* eta-Mn3N2, (001) plane strained biaxially by +3%: DFT-PBEsol (remark: doubtful: two programs disagree under PBEsol) mean in-plane stress, positive in tension 10.23 GPa